Calculated properties

We ran HSE on InMnGaF6 (No. 149) and found that its heat of formation is -2.59 eV/atom.

When Nb5Ge (No. 65) is calculated with SevenNet-l3i5 (machine-learned potential) (remark: doubtful: it relaxed to a cell whose proportions differ from the given one's by over 8%), the heat of formation is -0.10 eV/atom.

When GaAl4P4As (No. 8) is calculated with r²SCAN, the heat of formation is -0.68 eV/atom.

We ran r²SCAN on Sr6As2PAt3 (No. 12) and found that its heat of formation is -1.70 eV/atom.

When Ga8Sn (No. 139) is calculated with r²SCAN, the heat of formation is 0.16 eV/atom.

When LaZn3Si (I4mm) is calculated with r²SCAN, the heat of formation is -0.50 eV/atom.

We ran HSE06+D3(BJ) on In4S3Se3 (Pm) (remark: doubtful: it includes the strain energy of another functional's geometry) and found that its heat of formation is -0.66 eV/atom.

When ScHf5C6 (C2/m) is calculated with r²SCAN, the heat of formation is -1.04 eV/atom.

We ran GGA-PBEsol on Cd2OTe (I-42d) and found that its heat of formation is -0.63 eV/atom.

When CdHg3STe3 (No. 38) is calculated with GGA-PBEsol, the heat of formation is -0.20 eV/atom.

When Ca2IrPdZn (No. 44) is calculated with optB88-vdW (remark: doubtful: it includes the strain energy of another functional's geometry), the heat of formation is -0.67 eV/atom.

When FeCoPtNi (No. 119) is calculated with GGA-PBEsol, the heat of formation is -0.10 eV/atom.